1. Zr4GaGe3 in Pm: r2SCAN optical absorption per unit volume of a small spherical particle in water between 400 and 700 nm 13 μm²/μm³, optical absorption per unit volume of a small spherical particle in water between 700 and 1350 nm 5.3 μm²/μm³
2. SrCa2Pd2 in C2/c: r2SCAN optical absorption per unit volume of a small spherical particle in water between 400 and 700 nm 39 μm²/μm³, optical absorption per unit volume of a small spherical particle in water between 700 and 1350 nm 7.4 μm²/μm³
3. La2RhAgBi4 in P-4m2: r2SCAN+rVV10 optical absorption per unit volume of a small spherical particle in water between 400 and 700 nm 19 μm²/μm³, optical absorption per unit volume of a small spherical particle in water between 700 and 1350 nm 7.0 μm²/μm³
4. Sc6C2NS2 in C2/m: r2SCAN optical absorption per unit volume of a small spherical particle in water between 400 and 700 nm 14 μm²/μm³, optical absorption per unit volume of a small spherical particle in water between 700 and 1350 nm 10 μm²/μm³
5. Pt3Zn in C2/m: r2SCAN optical absorption per unit volume of a small spherical particle in water between 400 and 700 nm 16 μm²/μm³, optical absorption per unit volume of a small spherical particle in water between 700 and 1350 nm 3.6 μm²/μm³
6. Pd7Al2Si2 in Imm2: r2SCAN optical absorption per unit volume of a small spherical particle in water between 400 and 700 nm 17 μm²/μm³, optical absorption per unit volume of a small spherical particle in water between 700 and 1350 nm 5.5 μm²/μm³
7. ScIr6Ga5 in Immm: r2SCAN optical absorption per unit volume of a small spherical particle in water between 400 and 700 nm 12 μm²/μm³, optical absorption per unit volume of a small spherical particle in water between 700 and 1350 nm 5.7 μm²/μm³
8. La2PdZn4Si3 in P-4m2: r2SCAN optical absorption per unit volume of a small spherical particle in water between 400 and 700 nm 13 μm²/μm³, optical absorption per unit volume of a small spherical particle in water between 700 and 1350 nm 4.7 μm²/μm³